Q: What does PBE give for Ti$_{2}$NbVO$_{8}$ (Pmmm) (-1.5% biaxial strain in (001), no Poisson relaxation)?
A: The net magnetic moment μ is 0.14 μ_B/atom.